## bixbyite indium(III) oxide (Ia3̄), point defect Ru_In, charge +2, spin 3/2, on the In site with 6 O at a mean 2.18 Å, about S6 symmetry, nucleus: In with 6 O at 2.11 to 2.24 Å, 3.85 Å from the atom with the most spin, mean of 6 alike
HSE06 hybrid DFT results
remark: the isotropic part lacks core polarization
¹¹⁵In isotropic hyperfine constant: 2.80 MHz
¹¹⁵In anisotropic HF coupling A_aniso (A∥ = A_iso + 2A_aniso): 0.68 MHz